{"compound": "Sr2MgH6", "space_group": "P-3m1", "system": "(0001) surface, ending in Sr over 3 H", "method": "r²SCAN", "surface energy [J/m²]": 0.50}
{"compound": "CaCuO2 (111)", "space_group": "Cmmm", "system": "terminated by half a layer of O, with O and CaCu beneath, from the bulk band edges", "method": "r²SCAN", "ionization potential [eV]": 5.11}
{"compound": "LaOS", "space_group": "Cmce", "system": "C_O defect", "method": "r2SCAN with HSE06 band edges", "remark": "further charges may be stable", "zero phonon line (hole capture at charge -2) [eV]": 1.40, "relaxation energy (hole capture at charge -2) [eV]": 0.56, "mean phonon energy (hole capture at charge -2) [meV]": 40, "lower bound on the Huang Rhys factor (hole capture at charge -2)": 13.9, "classical barrier to nonradiative capture (hole capture at charge -2) [eV]": 0.32, "emission peak if radiative (hole capture at charge -2) [eV]": 0.84}
{"compound": "Ba3InCl3F6 (11-20)", "space_group": "P63/m", "system": "Cl-terminated, with BaCl and BaF2 beneath", "method": "r²SCAN", "tensile surface stress averaged over directions [N/m]": 0.4}